First-principles data

1. clean Pd(111) surface, surface Pd atom (bonded to 9 Pd, and to N of the adsorbate; 0.1 Å above the adsorbate-free surface's top heavy atom; one of 2 alike) beside the adsorbed product of the step NH3 → NH2* + H* (NH3 dissociates at a bond to H), at a coverage of 0.95/nm²: r²SCAN+rVV10 (remark: the product may have lower forms) min. Pd-Pd bond distance 2.75 Å, maximum bond distance r_max(Pd–Pd) 2.84 Å, Pd–N bond length to the adsorbate 2.05 Å